Calculations on MnFePtNi intermetallic (#47) with GGA-PBE yield a volume of 13.1 Å³ per atom.